DFT results

compound & space group & case & functional & remark & geometry-optimised interlayer separation (layers 1 and 2 from the top) [Å] & geometry-optimised interlayer separation (layers 2 and 3 from the top) [Å] & geometry-optimised interlayer separation (layers 3 and 4 from the top) [Å] \\
\hline
Ir & Fm-3m & unsupported 0.68-nm-thick nanosheet with (110) faces, made, slab of 5 atomic layers, ordered F adlayer (9.5 atoms/nm²) on the top surface & DFT (r2SCAN) & magnetic here, unlike the bulk, perhaps spuriously & 1.221 & 1.387 & 1.511 \\